{"compound": "diamond cubic elemental silicon", "system": "substitutional aluminum impurity adjacent to a substitutional nitrogen impurity, charge -1, spin 1/2, about Cs symmetry, nucleus: Si with 4 Si at 2.35 to 2.36 Å, 3.77 Å from the atom with the most spin", "method": "DD-PBE0 on HSE06 geometries", "remark": "the isotropic part lacks core polarization", "Si-29 contact hyperfine constant [MHz]": -29.5, "anisotropic ²⁹Si hyperfine constant b (A∥ = a + 2b) [MHz]": -3.34}
{"compound": "3C-carborundum", "system": "silicon self-interstitial, 3C polytype, charge +1, spin 1/2, about Cs symmetry, nucleus: Si with 4 C at 1.80 to 1.93 Å and 1 Si at 2.32 Å, 2.32 Å from the atom with the most spin", "method": "DD-PBE0 on HSE06 geometries", "remark": "this charge is never the stable one; the state is in doubt; the isotropic part lacks core polarization", "Si-29 contact hyperfine constant [MHz]": -40.8, "anisotropic ²⁹Si hyperfine constant b (A∥ = a + 2b) [MHz]": -0.26}